We ran ωB97M-V/SMD//B3LYP-D4 with no outer waters on the aqueous conversion of [MoO(C2H4NO2)(OH)2(H2O)] (distorted octahedral, doublet, ligand bound by 1 amine N and 1 carboxyl O) to [MoO(C2H4NO2)(OH)2] (square pyramidal, doublet, ligand bound by 1 amine N and 1 carboxyl O) (balanced by liquid water; ligand, in any protonation state: glycinate) (remark: not checked against measurements) and found that its ΔG° at 25 °C is -13.3 kJ mol⁻¹.
When the aqueous conversion of [Fe(CH2N5)2(H2O)4] (octahedral, quintet, ligand bound by 2 ring N) to [Fe(CH2N5)2(H2O)3] (trigonal bipyramidal, quintet, ligand bound by 2 ring N) (balanced by liquid water; ligand, in any protonation state: 5-aminotetrazolate) is calculated with PBE0-D3(BJ)/SMD//B3LYP-D4 with no outer waters (remark: not checked against measurements), the ΔG° at 25 °C is 2.3 kJ mol⁻¹.
When the aqueous conversion of [Mn(C6H5O7)(H2O)3] (octahedral, quintet, ligand bound by 1 alcohol O and 2 carboxyl O, protonated at carboxyl O) to [Mn(C6H5O7)(H2O)2] (square pyramidal, quintet, ligand bound by 1 alcohol O and 2 carboxyl O, protonated at carboxyl O) (balanced by liquid water; ligand, in any protonation state: citrate) is calculated with r2SCAN-D4/SMD//B3LYP-D4 with no outer waters (remark: not checked against measurements), the ΔG° at 25 °C is 15.7 kJ mol⁻¹.
When the aqueous conversion of [Ga(C3H4N2)2(OH)(H2O)3]²⁺ (octahedral, singlet, ligand bound by 2 ring N, protonated at ring N ×2) to [Ga(C3H4N2)2(OH)(H2O)2]²⁺ (trigonal bipyramidal, singlet, ligand bound by 2 ring N, protonated at ring N ×2) (balanced by liquid water; ligand, in any protonation state: imidazole) is calculated with ωB97M-V/SMD//B3LYP-D4 with 12 explicit outer waters and a learned potential's vibrations (remark: not checked against measurements; unsure by about 10 kJ/mol), the ΔG° at 25 °C is 16.0 kJ mol⁻¹.
When the aqueous conversion of [TiO(C2H4O2)(OH)2]²⁻ (distorted square pyramidal, singlet, ligand bound by 2 alcohol O) to [TiO(C2H5O2)(OH)3]²⁻ (square pyramidal, singlet, ligand bound by 1 alcohol O, protonated at alcohol O) (balanced by liquid water; ligand, in any protonation state: ethylene glycol) is calculated with ωB97M-V/SMD//B3LYP-D4 with no outer waters (remark: not checked against measurements), the ΔG° at 25 °C is 10.3 kJ mol⁻¹.
When the aqueous conversion of [Ce(C2H4NO2)(H2O)6]²⁺ (dodecahedral, doublet, ligand bound by 1 O on N and 1 carbonyl O, protonated at amide N) to [Ce(C2H4NO2)(H2O)7]²⁺ (capped square antiprismatic, doublet, ligand bound by 1 O on N and 1 carbonyl O, protonated at amide N) (balanced by liquid water; ligand, in any protonation state: acetohydroxamate) is calculated with ωB97M-V/SMD//B3LYP-D4 with no outer waters (remark: not checked against measurements), the ΔG° at 25 °C is -3.1 kJ mol⁻¹.
When the aqueous conversion of [Mn(C2H5O7P2)(H2O)4]⁻ (octahedral, sextet, ligand bound by 2 phosphoryl O, protonated at alcohol O and phosphoryl O) to [Mn(C2H5O7P2)(H2O)3]⁻ (octahedral, sextet, ligand bound by 3 phosphoryl O, protonated at alcohol O and phosphoryl O) (balanced by liquid water; ligand, in any protonation state: 1-hydroxyethane-1,1-diphosphonate) is calculated with ωB97M-V/SMD//B3LYP-D4 with 12 explicit outer waters and a learned potential's vibrations (remark: not checked against measurements; unsure by about 10 kJ/mol), the ΔG° at 25 °C is 18.0 kJ mol⁻¹.
We ran ωB97M-V/SMD//B3LYP-D4 with no outer waters on the aqueous conversion of [Cu(C6H18N4)]⁺ (roughly tetrahedral, singlet, ligand bound by 4 amine N) to [Cu(C6H18N4)(H2O)]⁺ (tetrahedral, singlet, ligand bound by 3 amine N) (balanced by liquid water; ligand, in any protonation state: triethylenetetramine) (remark: not checked against measurements) and found that its ΔG° at 25 °C is 35.0 kJ mol⁻¹.
When the aqueous conversion of [La(C2H3O2)(OH)(H2O)7]⁺ (capped square antiprismatic, singlet, ligand bound by 1 carboxyl O) to [La(C2H3O2)(OH)(H2O)6]⁺ (dodecahedral, singlet, ligand bound by 1 carboxyl O) (balanced by liquid water; ligand, in any protonation state: acetate) is calculated with LC-ωPBE-D3(BJ)/SMD//B3LYP-D4 with no outer waters (remark: not checked against measurements), the ΔG° at 25 °C is -5.8 kJ mol⁻¹.
When the aqueous conversion of [Ce(CH4N2O)(H2O)7]³⁺ (dodecahedral, doublet, ligand bound by 1 carbonyl O) to [Ce(CH4N2O)(H2O)6]³⁺ (capped trigonal prismatic, doublet, ligand bound by 1 carbonyl O) (balanced by liquid water; ligand, in any protonation state: urea) is calculated with LC-ωPBE-D3(BJ)/SMD//B3LYP-D4 with no outer waters (remark: not checked against measurements), the ΔG° at 25 °C is 4.1 kJ mol⁻¹.
When the aqueous conversion of [Hf(C2H3O2)2(OH)4]²⁻ (distorted pentagonal bipyramidal, singlet, ligand bound by 3 carboxyl O) to [Hf(C2H3O2)2(OH)4]²⁻ (octahedral, singlet, ligand bound by 2 carboxyl O) (ligand, in any protonation state: acetate) is calculated with LC-ωPBE-D3(BJ)/SMD//B3LYP-D4 with no outer waters (remark: not checked against measurements), the ΔG° at 25 °C is -6.2 kJ mol⁻¹.
When the aqueous conversion of [Hf(C6H5O)(OH)(H2O)6]²⁺ (dodecahedral, singlet, ligand bound by 1 phenolic O) to [Hf(C6H5O)(OH)(H2O)4]²⁺ (octahedral, singlet, ligand bound by 1 phenolic O) (balanced by liquid water; ligand, in any protonation state: phenolate) is calculated with LC-ωPBE-D3(BJ)/SMD//B3LYP-D4 with no outer waters (remark: not checked against measurements), the ΔG° at 25 °C is -11.9 kJ mol⁻¹.
We ran ωB97M-V/SMD//B3LYP-D4 with 12 explicit outer waters and a learned potential's vibrations on the aqueous conversion of [SnI(H2O)5]⁺ (pentagonal pyramidal, singlet) to [SnI(H2O)3]⁺ (seesaw, singlet) (balanced by liquid water) (remark: not checked against measurements; unsure by about 10 kJ/mol) and found that its ΔG° at 25 °C is 1.0 kJ mol⁻¹.
When the aqueous conversion of [Sc(C5H7O2)(OH)(H2O)3]⁺ (octahedral, singlet, ligand bound by 2 carbonyl O) to [Sc(C5H7O2)(OH)(H2O)4]⁺ (pentagonal bipyramidal, singlet, ligand bound by 2 carbonyl O) (balanced by liquid water; ligand, in any protonation state: acetylacetonate) is calculated with r2SCAN-D4/SMD//B3LYP-D4 with no outer waters (remark: not checked against measurements), the ΔG° at 25 °C is 11.2 kJ mol⁻¹.
When the aqueous conversion of [Ca(C10H12N2O8)(H2O)2]²⁻ (dodecahedral, singlet, ligand bound by 2 amine N and 4 carboxyl O) to [Ca(C10H12N2O8)(H2O)]²⁻ (pentagonal bipyramidal, singlet, ligand bound by 2 amine N and 4 carboxyl O) (balanced by liquid water; ligand, in any protonation state: ethylenediaminetetraacetate) is calculated with LC-ωPBE-D3(BJ)/SMD//B3LYP-D4 with no outer waters (remark: not checked against measurements), the ΔG° at 25 °C is -4.8 kJ mol⁻¹.
When the aqueous conversion of [Pb(HPO4)(H2O)4] (roughly square pyramidal, singlet, ligand bound by 1 phosphoryl O, protonated at phosphoryl O) to [Pb(HPO4)(H2O)3] (pyramidal, with the ion at the apex, singlet, ligand bound by 1 phosphoryl O, protonated at phosphoryl O) (balanced by liquid water; ligand, in any protonation state: phosphate) is calculated with ωB97M-V/SMD//B3LYP-D4 with no outer waters (remark: not checked against measurements), the ΔG° at 25 °C is -11.7 kJ mol⁻¹.
When the aqueous conversion of [In(C6H5N3)2(H2O)4]³⁺ (octahedral, singlet, ligand bound by 2 ring N, protonated at ring N ×2) to [In(C6H5N3)2(H2O)5]³⁺ (pentagonal bipyramidal, singlet, ligand bound by 2 ring N, protonated at ring N ×2) (balanced by liquid water; ligand, in any protonation state: benzotriazole) is calculated with LC-ωPBE-D3(BJ)/SMD//B3LYP-D4 with no outer waters (remark: not checked against measurements), the ΔG° at 25 °C is 28.9 kJ mol⁻¹.
When the aqueous conversion of [Ce(NO3)(H2O)8]³⁺ (tricapped trigonal prismatic, singlet, ligand bound by 1 O) to [Ce(NO3)(H2O)7]³⁺ (capped square antiprismatic, singlet, ligand bound by 2 O) (balanced by liquid water; ligand, in any protonation state: nitrate) is calculated with PBE0-D3(BJ)/SMD//B3LYP-D4 with no outer waters (remark: not checked against measurements), the ΔG° at 25 °C is -18.3 kJ mol⁻¹.
When the aqueous conversion of [HfF4(H2O)4] (dodecahedral, singlet) to [HfF4(H2O)2] (octahedral, singlet) (balanced by liquid water) is calculated with PBE0-D3(BJ)/SMD//B3LYP-D4 with no outer waters (remark: not checked against measurements), the ΔG° at 25 °C is -40.1 kJ mol⁻¹.
We ran r2SCAN-D4/SMD//B3LYP-D4 with no outer waters on the aqueous conversion of [WCl2(OH)3(H2O)]⁻ (octahedral, triplet) to [WOCl2(OH)(H2O)]⁻ (trigonal bipyramidal, singlet) (balanced by liquid water) (remark: not checked against measurements) and found that its ΔG° at 25 °C is 66.6 kJ mol⁻¹.
When the aqueous conversion of [Mn(C6H4O2)2(H2O)]²⁻ (distorted trigonal bipyramidal, sextet, ligand bound by 4 phenolic O) to [Mn(C6H4O2)2(H2O)2]²⁻ (square pyramidal, sextet, ligand bound by 3 phenolic O) (balanced by liquid water; ligand, in any protonation state: catecholate) is calculated with LC-ωPBE-D3(BJ)/SMD//B3LYP-D4 with no outer waters (remark: not checked against measurements), the ΔG° at 25 °C is 20.3 kJ mol⁻¹.
We ran PBE0-D3(BJ)/SMD//B3LYP-D4 with no outer waters on the aqueous conversion of [Sn(C3H2O4)2]²⁻ (seesaw, singlet, ligand bound by 4 carboxyl O) to [Sn(C3H2O4)2(H2O)]²⁻ (seesaw, singlet, ligand bound by 3 carboxyl O) (balanced by liquid water; ligand, in any protonation state: malonate) (remark: not checked against measurements) and found that its ΔG° at 25 °C is 24.6 kJ mol⁻¹.
We ran ωB97M-V/SMD//B3LYP-D4 with no outer waters on the aqueous conversion of [Ru(NH3)2(H2O)4]⁴⁺ (octahedral, triplet) to [Ru(NH3)2(H2O)5]⁴⁺ (capped trigonal prismatic, singlet) (balanced by liquid water) (remark: not checked against measurements) and found that its ΔG° at 25 °C is 32.2 kJ mol⁻¹.
When the aqueous conversion of [Y(C4H5O6)(H2O)6]²⁺ (square antiprismatic, singlet, ligand bound by 1 alcohol OH and 1 carboxyl O, protonated at alcohol O, carboxyl O and coordinated alcohol O) to [Y(C4H5O6)(H2O)7]²⁺ (square antiprismatic, singlet, ligand bound by 1 carboxyl O, protonated at alcohol O ×2 and carboxyl O) (balanced by liquid water; ligand, in any protonation state: L-tartrate) is calculated with ωB97M-V/SMD//B3LYP-D4 with 12 explicit outer waters and a learned potential's vibrations (remark: not checked against measurements; unsure by about 10 kJ/mol), the ΔG° at 25 °C is 12.0 kJ mol⁻¹.
We ran ωB97M-V/SMD//B3LYP-D4 with 12 explicit outer waters and a learned potential's vibrations on the aqueous conversion of [Ga(C6H19N4)(OH)(H2O)2]³⁺ (octahedral, singlet, ligand bound by 3 amine N, protonated at amine N) to [Ga(C6H18N4)(H2O)2]³⁺ (octahedral, singlet, ligand bound by 4 amine N) (balanced by liquid water; ligand, in any protonation state: triethylenetetramine) (remark: not checked against measurements; unsure by about 10 kJ/mol) and found that its ΔG° at 25 °C is 9.0 kJ mol⁻¹.
When the aqueous conversion of [Cd(C4H4O6)(H2O)5] (capped trigonal prismatic, singlet, ligand bound by 1 alcohol OH and 1 carboxyl O, protonated at alcohol O and coordinated alcohol O) to [Cd(C4H4O6)(H2O)4] (octahedral, singlet, ligand bound by 2 carboxyl O, protonated at alcohol O ×2) (balanced by liquid water; ligand, in any protonation state: L-tartrate) is calculated with ωB97M-V/SMD//B3LYP-D4 with no outer waters (remark: not checked against measurements), the ΔG° at 25 °C is -11.5 kJ mol⁻¹.
We ran LC-ωPBE-D3(BJ)/SMD//B3LYP-D4 with no outer waters on the aqueous conversion of [Pd(C2H7NO)2]²⁺ (square planar, singlet, ligand bound by 2 alcohol OH and 2 amine N, protonated at coordinated alcohol O ×2) to [Pd(C2H7NO)2(H2O)2]²⁺ (square planar, singlet, ligand bound by 2 amine N, protonated at alcohol O ×2) (balanced by liquid water; ligand, in any protonation state: ethanolamine) (remark: not checked against measurements) and found that its ΔG° at 25 °C is 24.0 kJ mol⁻¹.
When the aqueous conversion of [Bi(C2H8N2)(OH)(H2O)4]²⁺ (distorted pentagonal bipyramidal, singlet, ligand bound by 2 amine N) to [Bi(C2H8N2)(OH)(H2O)3]²⁺ (octahedral, singlet, ligand bound by 2 amine N) (balanced by liquid water; ligand, in any protonation state: ethylenediamine) is calculated with r2SCAN-D4/SMD//B3LYP-D4 with no outer waters (remark: not checked against measurements), the ΔG° at 25 °C is -5.6 kJ mol⁻¹.
When the aqueous conversion of [Pb(C3H2O4)(OH)(H2O)2]⁻ (distorted seesaw, singlet, ligand bound by 1 carboxyl O) to [Pb(C3H2O4)(OH)]⁻ (trigonal pyramidal, singlet, ligand bound by 2 carboxyl O) (balanced by liquid water; ligand, in any protonation state: malonate) is calculated with LC-ωPBE-D3(BJ)/SMD//B3LYP-D4 with no outer waters (remark: not checked against measurements), the ΔG° at 25 °C is -36.4 kJ mol⁻¹.
When the aqueous conversion of [Ba(C2H3O2)(H2O)8]⁺ (tricapped trigonal prismatic, singlet, ligand bound by 1 carboxyl O) to [Ba(C2H3O2)(H2O)6]⁺ (dodecahedral, singlet, ligand bound by 2 carboxyl O) (balanced by liquid water; ligand, in any protonation state: acetate) is calculated with ωB97M-V/SMD//B3LYP-D4 with no outer waters (remark: not checked against measurements), the ΔG° at 25 °C is -14.3 kJ mol⁻¹.
When the aqueous conversion of [Ru(C6H4O2)3]³⁻ (octahedral, doublet, ligand bound by 6 phenolic O) to [Ru(C6H4O2)2(C6H5O2)(OH)]³⁻ (octahedral, doublet, ligand bound by 5 phenolic O, protonated at phenolic O) (balanced by liquid water; ligand, in any protonation state: catecholate) is calculated with r2SCAN-D4/SMD//B3LYP-D4 with no outer waters (remark: not checked against measurements), the ΔG° at 25 °C is 15.9 kJ mol⁻¹.
When the aqueous conversion of [Ru(C2H3O2)(OH)(H2O)4] (octahedral, singlet, ligand bound by 1 carboxyl O) to [Ru(C2H3O2)(OH)(H2O)3] (octahedral, singlet, ligand bound by 2 carboxyl O) (balanced by liquid water; ligand, in any protonation state: acetate) is calculated with r2SCAN-D4/SMD//B3LYP-D4 with no outer waters (remark: not checked against measurements), the ΔG° at 25 °C is 5.7 kJ mol⁻¹.